At the PBEsol level, the (100) surface of NpAsTe (P4/nmm) (6.1 Å film) shows an average nearest-neighbor distance ⟨dNN⟩ of 2.925 angstrom, a z_max − z_min of the slab's atomic positions of 4.208 angstrom and a shortest interatomic distance of 2.764 angstrom.